At the rev-vdW-DF2 level, an ordered monolayer of the phosphonic acid C10H6F17O3P (R-PO(OH)2 → RPO3H* + H*, R = 1H,1H,2H,2H-perfluorodecyl, H* on a surface anion) on (001) face of bare monoclinic ZrO$_2$ (2.48 molecules/nm², 2 per cell) (remark: this kind of calculation missed its lab check; such tilts were far too large; protons moved, so the layer isn't quite the equation's product; includes a rearrangement of the surface) shows an average tilt of the tails away from the perpendicular to the surface of 51 deg.